loss of one H atom from adsorbed CH3C to the Mo(321) surface, leaving CH2C* and H*
functional: harmonic transition-state theory on r2SCAN+rVV10//rev-vdW-DF2
remark: the same calculation in rev-vdW-DF2 missed its lab check on barriers
log10 of the forward rate constant in s⁻¹ (200 °C): 11.1
log10 of the forward rate constant in s⁻¹ (300 °C): 11.4
log10 of the forward rate constant in s⁻¹ (400 °C): 11.7
log10 of the backward rate constant in s⁻¹ (300 °C, per site at unit coverages): 4.5

reaction Ir(EtCp)* → Ir(cyclo[C(CHCH3)CHCHCHCH])* + H* on Ir(211)
functional: harmonic transition-state theory on r2SCAN+rVV10//rev-vdW-DF2
remark: the same calculation in rev-vdW-DF2 missed its lab check on barriers
log10 of the forward rate constant in s⁻¹ (200 °C): 8.6
log10 of the forward rate constant in s⁻¹ (300 °C): 9.4
log10 of the forward rate constant in s⁻¹ (400 °C): 9.9
log10 of the backward rate constant in s⁻¹ (300 °C, per site at unit coverages): -0.3

reaction Co(tmeda)* → Co* + tmeda* on Si-terminated CoSi2(111), tmeda: tetramethylethylenediamine
functional: harmonic transition-state theory on rev-vdW-DF2
remark: this method missed its lab check on barriers
log10 of the forward rate constant in s⁻¹ (200 °C): 6.6
log10 of the forward rate constant in s⁻¹ (300 °C): 7.7
log10 of the forward rate constant in s⁻¹ (400 °C): 8.5
log10 of the backward rate constant in s⁻¹ (300 °C, per site at unit coverages): 9.1

Ru(10-15): cyclo[C(CH2CH2)CHCHCHCHCH]* → cyclo[C(CHCH2)CHCHCHCHCH]* + H*
functional: harmonic transition-state theory on rev-vdW-DF2
remark: this method missed its lab check on barriers
log10 of the forward rate constant in s⁻¹ (200 °C): 9.8
log10 of the forward rate constant in s⁻¹ (300 °C): 10.4
log10 of the forward rate constant in s⁻¹ (400 °C): 10.8
log10 of the backward rate constant in s⁻¹ (300 °C, per site at unit coverages): 2.6

surface reaction SiN(CH3)2_ads → N(CH3)2_ads + Si_ads on NiSi(111) terminated by both Ni and Si atoms
functional: harmonic transition-state theory on optB88-vdW//rev-vdW-DF2
remark: the same calculation in rev-vdW-DF2 missed its lab check on barriers
log10 of the forward rate constant in s⁻¹ (200 °C): 12.2
log10 of the forward rate constant in s⁻¹ (300 °C): 12.4
log10 of the forward rate constant in s⁻¹ (400 °C): 12.6
log10 of the backward rate constant in s⁻¹ (300 °C, per site at unit coverages): 6.9

breakup of adsorbed BOC(CF3)(CHC(CF3)(O)) into surface-bound hfac and one B adatom on the copper (111) surface, hfac: hexafluoroacetylacetonate
functional: harmonic transition-state theory on rev-vdW-DF2
remark: this method missed its lab check on barriers
log10 of the forward rate constant in s⁻¹ (200 °C): -7.7
log10 of the forward rate constant in s⁻¹ (300 °C): -4.2
log10 of the forward rate constant in s⁻¹ (400 °C): -1.7
log10 of the backward rate constant in s⁻¹ (300 °C, per site at unit coverages): 10.3

the reaction Si2Cl6* → SiCl2SiCl3* + Cl* on Si-terminated NiSi2(111)
functional: harmonic transition-state theory on rev-vdW-DF2
remark: this method missed its lab check on barriers
log10 of the forward rate constant in s⁻¹ (200 °C): 5.7
log10 of the forward rate constant in s⁻¹ (300 °C): 6.9
log10 of the forward rate constant in s⁻¹ (400 °C): 7.7
log10 of the backward rate constant in s⁻¹ (300 °C, per site at unit coverages): -2.7
log10 of the reaction probability per collision from the gas (300 °C): -6.3

elementary step Mo(NH2)F5* → Mo(NH2)F4* + F* on β-Mo2N(001) (Mo/N termination)
functional: harmonic transition-state theory on RPBE//rev-vdW-DF2
log10 of the forward rate constant in s⁻¹ (200 °C): 5.0
log10 of the forward rate constant in s⁻¹ (300 °C): 6.3
log10 of the forward rate constant in s⁻¹ (400 °C): 7.1
log10 of the backward rate constant in s⁻¹ (300 °C, per site at unit coverages): -11.5

cleavage of chlorine from surface-bound SiClF, with SiF and Cl both staying adsorbed, on tetragonal MoSi2(112) terminated by silicon
functional: harmonic transition-state theory on r2SCAN+rVV10//rev-vdW-DF2
remark: the same calculation in rev-vdW-DF2 missed its lab check on barriers
log10 of the forward rate constant in s⁻¹ (200 °C): 8.4
log10 of the forward rate constant in s⁻¹ (300 °C): 9.1
log10 of the forward rate constant in s⁻¹ (400 °C): 9.6

loss of one H atom from adsorbed BH2 to the Rh(111) surface, leaving BH* and H*
functional: harmonic transition-state theory on RPBE//rev-vdW-DF2
log10 of the forward rate constant in s⁻¹ (200 °C): 13.0
log10 of the forward rate constant in s⁻¹ (300 °C): 13.0
log10 of the forward rate constant in s⁻¹ (400 °C): 13.1
log10 of the backward rate constant in s⁻¹ (300 °C, per site at unit coverages): 11.6

PH3_ads → PH2_ads + H_ads on silicon-terminated Mo3Si(110)
functional: harmonic transition-state theory on rev-vdW-DF2
remark: this method missed its lab check on barriers
log10 of the forward rate constant in s⁻¹ (200 °C): 8.7
log10 of the forward rate constant in s⁻¹ (300 °C): 9.3
log10 of the forward rate constant in s⁻¹ (400 °C): 9.8
log10 of the backward rate constant in s⁻¹ (300 °C, per site at unit coverages): 11.0
log10 of the reaction probability per collision from the gas (300 °C): 0.0

CH3CH2CH2* → CH3CHCH2* + H* on Al/Ni-terminated NiAl(110)
functional: harmonic transition-state theory on RPBE//rev-vdW-DF2
log10 of the forward rate constant in s⁻¹ (200 °C): 6.0
log10 of the forward rate constant in s⁻¹ (300 °C): 7.2
log10 of the forward rate constant in s⁻¹ (400 °C): 8.0
log10 of the backward rate constant in s⁻¹ (300 °C, per site at unit coverages): 8.4

AlH2I* → AlH2* + I* on Al/Ir-terminated IrAl(110)
functional: harmonic transition-state theory on RPBE//rev-vdW-DF2
remark: a bond is so stretched that an adsorbate may be little more than its pieces; the barrier may be far too high, as the path may not begin at the reactant's lowest pose; the saddle is mainly another motion than the bond's breaking
log10 of the forward rate constant in s⁻¹ (200 °C): 4.4
log10 of the forward rate constant in s⁻¹ (300 °C): 5.8
log10 of the forward rate constant in s⁻¹ (400 °C): 6.8
log10 of the backward rate constant in s⁻¹ (300 °C, per site at unit coverages): 8.0

the reaction HCl* → Cl* + H* on Ru/Si-terminated CsCl-type RuSi(110)
functional: harmonic transition-state theory on optB88-vdW//rev-vdW-DF2
remark: the same calculation in rev-vdW-DF2 missed its lab check on barriers
log10 of the forward rate constant in s⁻¹ (200 °C): 12.2
log10 of the forward rate constant in s⁻¹ (300 °C): 12.1
log10 of the forward rate constant in s⁻¹ (400 °C): 12.1
log10 of the backward rate constant in s⁻¹ (300 °C, per site at unit coverages): 6.2
log10 of the reaction probability per collision from the gas (300 °C): -0.4

reaction AlH2(N(CH3)2)* → AlH2* + N(CH3)2* on Al-terminated γ-TiAl(110)
functional: harmonic transition-state theory on r2SCAN+rVV10//rev-vdW-DF2
remark: the same calculation in rev-vdW-DF2 missed its lab check on barriers; the slab's lower magnetic state isn't used
log10 of the forward rate constant in s⁻¹ (200 °C): 3.7
log10 of the forward rate constant in s⁻¹ (300 °C): 5.4
log10 of the forward rate constant in s⁻¹ (400 °C): 6.6
log10 of the backward rate constant in s⁻¹ (300 °C, per site at unit coverages): 8.3
log10 of the reaction probability per collision from the gas (300 °C): 0.0

CH3N(CH2)CH2CHN(CH3)CH3* → CH3N(CH2)CH2CHN(CH2)CH3* + H* on Co/Si-terminated CoSi(100)
functional: harmonic transition-state theory on optB88-vdW//rev-vdW-DF2
remark: the same calculation in rev-vdW-DF2 missed its lab check on barriers
log10 of the forward rate constant in s⁻¹ (200 °C): 6.0
log10 of the forward rate constant in s⁻¹ (300 °C): 7.3
log10 of the forward rate constant in s⁻¹ (400 °C): 8.3
log10 of the backward rate constant in s⁻¹ (300 °C, per site at unit coverages): 10.5

step in which adsorbed AlH(CH3)2Cl and adsorbed TiCl3 react to give adsorbed Al(CH3)2Cl and adsorbed TiHCl3 on Al-terminated Al3Ti(110)
functional: harmonic transition-state theory on rev-vdW-DF2
remark: this method missed its lab check on barriers; further bonds break past the saddle
log10 of the forward rate constant in s⁻¹ (200 °C, per site at unit coverages): 6.1
log10 of the forward rate constant in s⁻¹ (300 °C, per site at unit coverages): 7.3
log10 of the forward rate constant in s⁻¹ (400 °C, per site at unit coverages): 8.2

CH3CH2CH2C* → CH3CH2CHC* + H* on N/Ti-terminated TiN(100)
functional: harmonic transition-state theory on RPBE//rev-vdW-DF2
log10 of the forward rate constant in s⁻¹ (200 °C): 3.0
log10 of the forward rate constant in s⁻¹ (300 °C): 4.7
log10 of the forward rate constant in s⁻¹ (400 °C): 5.9
log10 of the backward rate constant in s⁻¹ (300 °C, per site at unit coverages): 7.6

elementary step TiF2* + H* → TiF* + HF* on C49-phase TiSi2(021) with Si termination (axis order a < c < b)
functional: harmonic transition-state theory on rev-vdW-DF2
remark: this method missed its lab check on barriers; the surface itself rearranges; the saddle is only one stage's, and another may be higher; DFT didn't follow the whole path
log10 of the forward rate constant in s⁻¹ (200 °C, per site at unit coverages): -4.4
log10 of the forward rate constant in s⁻¹ (300 °C, per site at unit coverages): -1.2
log10 of the forward rate constant in s⁻¹ (400 °C, per site at unit coverages): 1.0

surface reaction Rh(CH2CHCH2)2* + H* ⟶ Rh(CH2CHCH2)* + CH3CHCH2* on the Al/Rh-terminated RhAl(110) slab
functional: harmonic transition-state theory on RPBE//rev-vdW-DF2
log10 of the forward rate constant in s⁻¹ (200 °C, per site at unit coverages): 6.9
log10 of the forward rate constant in s⁻¹ (300 °C, per site at unit coverages): 8.1
log10 of the forward rate constant in s⁻¹ (400 °C, per site at unit coverages): 9.0
log10 of the backward rate constant in s⁻¹ (300 °C, per site at unit coverages): 4.8

SiHCl3_ad → SiCl3_ad + H_ad on δ-Ni2Si (100) (Ni-terminated, axes b < a < c)
functional: harmonic transition-state theory on optB88-vdW//rev-vdW-DF2
remark: the same calculation in rev-vdW-DF2 missed its lab check on barriers; it probably has a faster way to split
log10 of the forward rate constant in s⁻¹ (200 °C): 13.0
log10 of the forward rate constant in s⁻¹ (300 °C): 13.0
log10 of the forward rate constant in s⁻¹ (400 °C): 13.0
log10 of the backward rate constant in s⁻¹ (300 °C, per site at unit coverages): 10.6
log10 of the reaction probability per collision from the gas (300 °C): 0.0

SiBr2CH3* dissociation to SiBrCH3* + Br* over Si-terminated HfSi(210) (lattice constants b < c < a)
functional: harmonic transition-state theory on RPBE//rev-vdW-DF2
log10 of the forward rate constant in s⁻¹ (200 °C): 12.2
log10 of the forward rate constant in s⁻¹ (300 °C): 12.3
log10 of the forward rate constant in s⁻¹ (400 °C): 12.4
log10 of the backward rate constant in s⁻¹ (300 °C, per site at unit coverages): 9.3

CH3C(CH)OH_ads → CH3C(CH)O_ads + H_ads on aluminum-terminated RuAl(100)
functional: harmonic transition-state theory on rev-vdW-DF2
remark: this method missed its lab check on barriers
log10 of the forward rate constant in s⁻¹ (200 °C): 10.1
log10 of the forward rate constant in s⁻¹ (300 °C): 10.5
log10 of the forward rate constant in s⁻¹ (400 °C): 10.8
log10 of the backward rate constant in s⁻¹ (300 °C, per site at unit coverages): 1.5

CH3C(C)CH3* → CH3C(C)CH2* + H* on Al/Co-terminated CoAl(110)
functional: harmonic transition-state theory on RPBE//rev-vdW-DF2
log10 of the forward rate constant in s⁻¹ (200 °C): 2.0
log10 of the forward rate constant in s⁻¹ (300 °C): 3.8
log10 of the forward rate constant in s⁻¹ (400 °C): 5.1
log10 of the backward rate constant in s⁻¹ (300 °C, per site at unit coverages): 4.4

reaction Pt(MeCp)(CH3)3* + H* → Pt(MeCp)(CH3)2* + CH4* on Si-terminated PtSi(011) (axes b < a < c)
functional: harmonic transition-state theory on RPBE//rev-vdW-DF2
log10 of the forward rate constant in s⁻¹ (200 °C, per site at unit coverages): 1.9
log10 of the forward rate constant in s⁻¹ (300 °C, per site at unit coverages): 3.9
log10 of the forward rate constant in s⁻¹ (400 °C, per site at unit coverages): 5.2
log10 of the backward rate constant in s⁻¹ (300 °C, per site at unit coverages): -7.8

the reaction CH3O* → CH3* + O* on Co(0001)
functional: harmonic transition-state theory on r2SCAN+rVV10//rev-vdW-DF2
remark: the same calculation in rev-vdW-DF2 missed its lab check on barriers
log10 of the forward rate constant in s⁻¹ (200 °C): -2.7
log10 of the forward rate constant in s⁻¹ (300 °C): 0.0
log10 of the forward rate constant in s⁻¹ (400 °C): 2.0
log10 of the backward rate constant in s⁻¹ (300 °C, per site at unit coverages): -3.9